First-principles data

vitreous GeSe2, one He atom, closest guest–host pair He···Se at 2.72 Å, in one cell's bottleneck centred 2.58 Å from the nearest atom of the glass without the guest by r2SCAN+rVV10 (remark: a learned potential made the glass) => length of the hop over the barrier 4.8 Å, largest net move of an atom of the glass in the hop over the barrier 0.3 Å, barrier of that single hop from its shallower side (at coarser settings) 0.17 eV, barrier of that single hop from its deeper side (at coarser settings) 0.25 eV